First-principles data

Crystal & Space group & System & Method & Remark & Result \\
\hline
sublimation Sr2(iPr-guan)4(s) → Sr2(iPr-guan)4(g) & - & crystalline molecular solid, P-1 symmetry, primitive-cell Z = 2 & r2SCAN-D4//rev-vdW-DF2 & the same calculation in rev-vdW-DF2 missed its lab check on differences between like compounds & static sublimation energy (no vibrations) 168.1 kJ/mol; sublimation enthalpy at 298 K (estimated as the static energy minus 2RT) 163.2 kJ/mol; D4 dispersion part of the static sublimation energy 129.4 kJ/mol \\
beta-trisilicon tetranitride & - & vacancy on the N sublattice next to Hf at the Si position, at the N site with 3 Si neighbors (average distance 1.73 Å), spin moment 0 μB in the +3 charge state and 1 μB in the +2 charge state, with the +2 charge state in a metastable structure & HISS & one charge is never the lowest (negative U); this method missed its lab check & transition level above valence band (+3/+2) 0.78 eV; transition level below conduction band (+3/+2) 5.84 eV \\
m-hafnium(IV) oxide & - & Zr at the Hf position next to Ba at the Hf position, charge -1, spin 1/2, about C1 symmetry, nucleus: Zr with 7 O at 1.93 to 2.28 Å, part of the defect, 4.68 Å from the atom with the most spin & DD-PBE0 on HSE06 geometries & this charge is never the stable one & quadrupole coupling eQVzz/h of ⁹¹Zr 40.3 MHz; net spin on the atom (in its Voronoi cell) 0.000 electrons \\
Al(CH3)3F(ads) → Al(CH3)3(ads) + F(ads) on the Pt(111) surface & - & - & RPBE//rev-vdW-DF2 & this method puts whole depositions too far uphill; a bond is so stretched that an adsorbate may be little more than its pieces & reaction energy (each species adsorbed separately) 1.44 eV \\
Ca single atom on a free-standing 1H-TaS2 monolayer with a single O-for-S substitution in the top S layer & - & adsorbed from above, 48-atom sheet supercell & rev-vdW-DF2 & - & work function (on the atom's side) 4.82 eV \\
substitutional Hg at the Σ9 (221)[1-10] symmetric tilt grain boundary of fcc Al & - & Hg boundary coverage Γ = 1/(0.48 nm²), extension normal to the boundary at 0 K with the in-plane lattice clamped, bicrystal with 80 sites, least width 5.6 Å and 14 Å between adjacent boundaries & r²SCAN & not checked against measurements; the boundary with Hg gave way in part first, so it may depend much on the loading steps & change in the ideal tensile strength from the clean boundary's -18.8 % \\
gallium monoarsenide (GaAs) & - & Ag at the Ga position, total magnetic moment 2 μB for q = 0 and 1 μB for q = -1 & DD-r2SCAN & such values missed their lab check & vertical emission energy if radiative (electron capture at charge 0) 0.91 eV; vertical photoionization energy (electron release from charge -1) 1.08 eV; vertical emission energy if radiative (hole capture at charge -1) 0.27 eV; vertical photoionization energy (hole release from charge 0) 0.44 eV \\
AsCl2–N(SiMe3)2 bond cleavage in gaseous AsCl2[N(SiMe3)2], releasing N(SiMe3)2 & - & hmds: bis(trimethylsilyl)amido & PBE0-D3(BJ)//ωB97X-D3(BJ) & not checked against measurements & bond dissociation energy at 0 K 3.12 eV \\
adsorbate-free NiAl(110) & - & ordered monolayer of the carboxylic acid C11H5F17O2 (R-COOH → RCOO* + ½ H2, R = 1H,1H,2H,2H-perfluorodecyl), 1-molecule cell, 2.89 molecules/nm² & r2SCAN+rVV10 on rev-vdW-DF2 geometries & this kind of calculation missed its lab check; such changes were mostly too negative & change in work function on coating 0.03 eV \\
ZrF4(-111) in the β phase & - & ligand transfer F* + Hhfac → hfac* + HF, which hands hfac to a top Zr atom (originally bonded to 6 F), in-plane supercell area: 1.80 nm2 & r2SCAN+rVV10 & - & length of the new O-Zr bond in the product 2.14 Å \\
N2H4* dissociating to NH2NH* + H* on Ru(0001) at 1.3 chd/nm² & - & 1.59 nm² cell, chd: 1,3-cyclohexadiene & optB88-vdW//rev-vdW-DF2 & the same calculation in rev-vdW-DF2 missed its lab check on clean surfaces' barriers; the search may have missed a lower arrangement of the layer; any barrier to entering the layer is left out & energy of the transition state relative to the gas-phase reactant -0.53 eV \\
zinc-blende ZnS & #216 & Cr at the Zn position, most stable configuration of each charge state & DD-r2SCAN & not checked against measurements & isotropic principal value of the elastic dipole (positive if it expands the crystal) (charge -1, Fermi level at the valence band top) 2.0 eV \\
S substituting for Si at the (103)[010] symmetric tilt grain boundary in C11b MoSi2 & - & one solute atom per 0.99 nm² & r²SCAN & not checked against measurements & free-surface segregation energy from a substitutional site in bulk MoSi2 (negative if bound) (solute left where the cleavage finds it) -2.11 eV \\
interstitial In near the interface of amorphous Al2O3 on amorphous InGa3Zn2O8 & - & 1.7 Å into the amorphous InGa3Zn2O8 from interface 1, bonded to 5 O at charge +3, bonded to 3 O + 1 Zn at charge +1 & r²SCAN & one site in one model; a metastable level in HSE06; the glass itself may hold the carrier; includes a wider rearrangement of the stack; not converged with the cell's size; the same calculation in HSE06 missed its lab check & transition level above valence band of amorphous InGa3Zn2O8 (+2/+1) 1.39 eV \\
gas-phase dissociative electron attachment e⁻ + SeH(OSiMe3) → Se(OSiMe3)⁻ + H & - & - & ωB97M-V//ωB97X-D3(BJ) & not checked against measurements & thermochemical threshold energy at 0 K 0.92 eV \\
Zn0.67Mg0.33O (wurtzite), Al content 8.33% of cation sites, compensating cation vacancies 4.17% of cation sites & - & zero stress, single Zn26Mg16Al4O48 SQS, homogeneous polarization switching via the nonpolar h-BN-like phase & r2SCAN+rVV10 & this method missed its lab check; real films switch at far lower fields & intrinsic coercive field from the path's steepest slope (forward) 6.4 MV/cm; intrinsic coercive field from the path's steepest slope (backward) 6.0 MV/cm \\
F-terminated Ge(110) (one F per surface Ge atom) & - & etch step (*Ge)(*GeF)2GeF + H2O(g) → (*Ge)(*GeF)GeF(OH) + *GeHF (H2O breaking the Ge-Ge chain bond), lateral cell size: 1.36 nm² & transition-state theory on HSE06-D3(BJ)//r2SCAN+rVV10 with a ωB97M-V cluster correction & r2SCAN+rVV10 missed its lab check on barriers & log10 of the rate of crossing the barrier in s⁻¹ (from the gas at 1 Torr, per free site, 25 °C) -20.8; log10 of the rate of crossing the barrier in s⁻¹ (from the gas at 1 Torr, per free site, 250 °C) -11.2; log10 of the rate of crossing the barrier in s⁻¹ (from the gas at 1 Torr, per free site, 600 °C) -6.0; log10 of the rate constant of crossing the barrier in s⁻¹ (from the adsorbed state, 25 °C) -17.4; log10 of the rate constant of crossing the barrier in s⁻¹ (from the adsorbed state, 250 °C) -4.7; log10 of the rate constant of crossing the barrier in s⁻¹ (from the adsorbed state, 600 °C) 2.0 \\
amorphous Al2O3 surface with OH at an areal density of 7.2 nm⁻² & - & N atom (in C10H31N5Ta; bonded to 2 C and Ta; one of 4 alike) of reacted Ta(NMe2)5 (turned into C10H31N5Ta (with H from the slab, on O)), 0.45 nm⁻² coverage & r2SCAN ΔSCF on r2SCAN+rVV10 geometries & not checked against measurements; one small patch, and a learned potential made the glass; the surface is metastable, as it has a lower form; other products may be lower & core-level N 1s binding-energy shift (relative to N bonded to 2 C and Ta in gaseous Ta(NMe2)5, a mean over 5 such atoms) 0.02 eV; initial-state part of the N 1s shift (relative to N bonded to 2 C and Ta in gaseous Ta(NMe2)5, a mean over 5 such atoms) 0.68 eV; final-state (screening) part of the N 1s shift (relative to N bonded to 2 C and Ta in gaseous Ta(NMe2)5, a mean over 5 such atoms) -0.66 eV \\
a 2-atom Au cluster on α-cristobalite SiO2(101) with 2.4 OSiMe3 and 2.4 OH per nm² & - & lowest flat-lying form & r2SCAN+rVV10 & may include a change of the surface itself; an atom lies within the surface & shortest Au-Au distance within the cluster 2.48 Å; shortest distance to a surface H atom 2.12 Å; net Bader charge on the cluster -0.06 e; net Hirshfeld spin moment on the cluster 0.0 μB; adhesion energy against the free cluster frozen in this shape (positive if bound) 1.80 eV \\
the reaction SiH2Cl2* → SiHCl2* + H* on Si-terminated C54-TiSi2(111) precovered with 1.7 C6H6 per nm² & - & 1.82 nm² cell & harmonic transition-state theory on RPBE//rev-vdW-DF2 & it may split as it lands; the reactant is unbound in this method, so this means little & log10 of the forward rate constant in s⁻¹ (200 °C) 12.8; log10 of the forward rate constant in s⁻¹ (300 °C) 12.9; log10 of the forward rate constant in s⁻¹ (400 °C) 12.9 \\
β-gallium sesquioxide & #12 & Zn at the Ga position next to In at the Ga position, charge 0, spin 1/2, on the Ga site with 4 O at a mean 1.84 Å and the Ga site with 6 O at a mean 2.00 Å, about Cs symmetry, nucleus: Ga with 4 O at 1.83 to 1.87 Å, 4.44 Å from the atom with the most spin, mean of 2 alike & DD-PBE0 on HSE06 geometries & the sign means little, as η is near 1 & quadrupole coupling eQVzz/h of ⁶⁹Ga -15.2 MHz \\
amorphous multicomponent oxide with In, Ga and Zn cations in a mole ratio of 10:1:1 & - & Zn atom (bonded to 4 O; 3.17 Å from the defect) at an O vacancy with one H 2.6 Å away (charge -1; as H on metal; the missing O was bonded to 3 In; the metals nearest to the vacant site are In at 1.9 Å, In at 2.2 Å, In at 2.3 Å, In at 2.9 Å and Zn at 3.2 Å) & LAK on r2SCAN geometries & such values missed their lab check; a learned potential made the glass; it may ionize in a larger cell; metals trap two of the electrons, and in HSE06 such forms are almost never as stable as charge +1 & quadrupole coupling C_Q of ⁶⁷Zn -18.2 MHz \\
hydroxylated (-111) face of monoclinic-phase ZrO2 bearing 4.5 bridging OH groups per square nanometer & - & C atom (bonded to 3 H and N; one of 3 alike) of intact adsorbed NMe3, 0.75 nm⁻² coverage & PBEsol ΔSCF on r2SCAN+rVV10 geometries & its lab check passed, but had no case like this & core-level C 1s binding energy (from the vacuum level of the adsorbate-free surface, calibrated to one measured line) 290.22 eV \\
amorphous In-Zn oxide (In:Zn = 1:2) & - & Zn atom (bonded to 4 O; 3.34 Å from the defect) at an O vacancy (charge +2; the missing O was bonded to 2 In and 2 Zn; nearest metals Zn at 2.2 Å, In at 2.5 Å, Zn at 2.6 Å, In at 2.6 Å and Zn at 3.3 Å) & LAK on r2SCAN geometries & such values missed their lab check; a learned potential made the glass & quadrupole coupling C_Q of ⁶⁷Zn 23.3 MHz \\